Calculated properties

## In₂PdIrBa (P4/nmm, #129), (100) slab, 9.3 Å film
DFT-PBEsol results
WF: 3.71 eV